PBEsol+SOC predicts that B2 PdMn in #221 ((001)-plane biaxial strain: +2.4%) (remark: not the ground state) has a density of states within about 0.2 eV of the Fermi energy of 0.465 states/eV per atom, a maximum local spin moment of 3.889 μB and a largest single-atom μ_orb (magnitude) of 0.027 μB. Measurements on unstrained PdMn (CuAuI type, P4/mmm) find an ordered moment of 4.4 μB (for Mn, 298 K, neutron diffraction). r²SCAN-L gives NiCu4Si2S7 in #5 (pressure: 3 GPa) a total magnetic moment per atom of 0.13 μB/atom. GW (G0W0@HSE06) predicts that Sc2GaAlN4 in I-4 (-1.5% uniaxial strain along [110]) has a computed minimum direct band gap of 4.333 eV. rVV10 predicts that Pt3VS8 in #12 has a total magnetic moment per atom of 0.09 μB/atom. HSE06 predicts that Ni4ReY in #216 (remark: doubtful: it includes the strain energy of another functional's geometry) has a ΔE_f of -0.02 eV/atom. HSE06 gives BiSn2Pd4Sb in #119 (lattice parameters set to Au4Sn2BiSb values) a computed energy band gap of 0.00 eV. GGA-PBEsol gives Hg2Cd3Se4Te in Imm2 (-2% biaxial strain in the (100) plane) (remark: doubtful: it relaxed to a cell whose proportions differ from the given one's by over 8%) an average volume per atom of 29.1 Å³/atom. r²SCAN predicts that Hf5Sb in #65 (pressure: 0.5 GPa) has a density of states within about 0.2 eV of the Fermi energy of 0.898 states/eV per atom. PET-OMat-S (machine-learned potential) gives SrPdSe in I41md a ΔE_f of -1.20 eV/atom. HSE06+D3(BJ) predicts that Pt5SSe8Te in #156 ((0001)-plane biaxial strain: +2%) has a density of states within about 0.4 eV of the Fermi energy of 0.245 states/eV per atom. PBEsol0 gives SnInBa2P in #11 (remark: doubtful) a computed energy band gap of 0.72 eV. r²SCAN predicts that InAlTeS5 in #1 (remark: doubtful) has a directionally averaged hole effective mass (harmonic mean) of 1.601 m_0. vdW-DF-C09 predicts that CrFCl2 in Immm has a directionally averaged hole effective mass (harmonic mean) of 2.698 m_0, a G_VRH of 31.73 GPa, a modulus of elasticity (Hill average) of 77.98 GPa, a maximum local spin moment of 2.854 μB and a Hill-averaged Poisson ratio of 0.229. LDA predicts that MoSe2 in #12 ((100)-plane biaxial strain: +2.25%) has an average volume per atom of 19.9 Å³/atom. SevenNet-0 (machine-learned potential) gives Ni9ScLa2 in #166 a G_VRH of 38.14 GPa, a modulus of elasticity (Hill average) of 104.0 GPa, a C11 of 177.9 GPa, a C12 of 105.7 GPa, a C13 of 90.12 GPa and a C33 of 216.3 GPa. rVV10+SOC predicts that CoMnO4 in #4 (remark: doubtful) has a computed energy band gap of 0.00 eV. r²SCAN predicts that Mo4W3 in #139 has a lattice constant a of 3.158 angstrom, a unit cell dimension c of 22.11 angstrom, a density ρ of 14.09 g/cm3 and a mean distance to the closest neighbouring atom of 2.734 angstrom. BEEF-vdW predicts that CoMn3 in P4/nmm has a density of states within about 0.2 eV of the Fermi energy of 1.480 states/eV per atom. PET-MAD-S 1.6 (machine-learned potential) predicts that Y4Ag3Zn in P4/mmm (-1% biaxial strain in the (001) plane) has an energy difference ΔE with respect to the unstrained lattice of 1.429 meV per atom and a mean in-plane stress (negative in compression) of -0.971 GPa. GAM predicts that GaIn2PtZr4 in #139 has a density of states within about 0.4 eV of the Fermi energy of 0.756 states/eV per atom. BLYP predicts that CrFe3 in R-3m (remark: doubtful) has an average volume per atom of 11.9 Å³/atom. PBEsol+DMFT predicts that BiTi2Hf2Sb in #107 has a computed energy band gap of 0.00 eV. PET-OMat-S (machine-learned potential) predicts that Ti4TaSi5 in P4/mmm has a lowest ω_opt(Γ) (< 0 if imaginary) of 40.49 cm^-1. MACE-MPA-0 (machine-learned potential) gives GaAlNb2 in #15 an average volume per atom of 16.7 Å³/atom. GGA-PBEsol gives AuHg5 in P21/m a ΔE_f of 0.01 eV/atom. GGA-PBEsol predicts that Au3Ta2 in #139 (under uniaxial strain of -1% in the [100] direction) has an average volume per atom of 16.9 Å³/atom. r²SCAN predicts that W8V in #139 has an average volume per atom of 15.7 Å³/atom. HSEsol predicts that ReTe2 in P-6m2 (on the lattice of WTe2) has a computed energy band gap of 0.00 eV. SOGGA11 gives Np in #129 ((001)-plane biaxial strain: +2.4%) a density of states within about 0.2 eV of the Fermi energy of 2.374 states/eV per atom, an average electron speed at the Fermi level of 1.896 10⁵ m/s, an energy difference ΔE with respect to the unstrained lattice of 30.25 meV per atom and a mean in-plane stress (negative in compression) of 10.02 GPa. OFR2 predicts that ZnFeTa2 in #123 has a computed energy band gap of 0.00 eV. mBJ gives MnK2GeF6 in #148 ((0001)-plane biaxial strain: +2%) a maximum local spin moment of 4.627 μB. GGA-PBEsol predicts that Cd2EuSb2 in P-3m1 has an average volume per atom of 28.4 Å³/atom.